First-principles data

[B3LYP-D4/C-PCM] aqueous H₂O₂ oxidation of Si–H in SiH₃-H with F⁻ present, microsolvated by 3 additional waters, 1 M etchant with its components preassociated, oxidation via a stepwise route (remark: this method missed its lab check): Gibbs energy change at 25 °C on going from the structure at the foot of the ωB97M-V barrier to the one at its top = 119.6 kJ mol⁻¹